Task: estimate the hybrid DFT (HSE06) result for scheelite-type NaIO4.
Answer: theoretical minimum direct band gap 3.95 eV

Q: What does r2SCAN+rVV10 give for rhombohedral NbNS in R-3m?
A: The theoretical minimum direct band gap is 0.60 eV.